First-principles data

CSe2 (space group P42/mnm)
functional: HSE06+D3
CBM effective mass: 1.23 m_e